Calculated properties

Q: What does DD-PBE0 + transition-state theory with r2SCAN prefactors give for hydrogen interstitial (H_i) in amorphous SnO₂ (156-atom sample no. 5) (remark: a learned potential made the glass; the activation energy is too high, to judge by measurements on In-Ga-Zn oxides)?
A: The E_a of defect diffusion in charge state +1, 100–400 °C is 1.08 eV and the common logarithm of the pre-exponential diffusion constant D₀ in cm² s⁻¹, charge state +1, 100 to 400 °C is -1.5.

Q: What does r2SCAN + transition-state theory give for interstitial H in amorphous In-Hf oxide (In:Hf = 5:1) (mean over samples) (remark: a learned potential made the glass; the activation energy is too high, to judge by measurements on In-Ga-Zn oxides)?
A: The E_a of defect diffusion in charge state +1, 100–400 °C is 1.18 eV.

Q: What does r2SCAN + transition-state theory give for interstitial hydrogen in amorphous indium gallium zinc oxide (In:Ga:Zn = 4:1:1) (174-atom sample no. 7) (remark: a learned potential made the glass; the activation energy is too high, to judge by measurements; corrected for the glass's own relaxation)?
A: The E_a of defect diffusion in charge state +1, 100–400 °C is 0.79 eV and the common logarithm of the pre-exponential diffusion constant D₀ in cm² s⁻¹, charge state +1, 100 to 400 °C is -2.7.

Task: estimate the HSE06 + transition-state theory with r2SCAN prefactors result for interstitial H in amorphous In-Hf-Zn oxide (In:Hf:Zn = 3:1:2) (145-atom sample no. 4) (remark: a learned potential made the glass; the activation energy is too high, to judge by measurements on In-Ga-Zn oxides).
Answer: E_a of defect diffusion in charge state +1, 100–400 °C 1.17 eV and common logarithm of the pre-exponential diffusion constant D₀ in cm² s⁻¹, charge state +1, 100 to 400 °C -2.5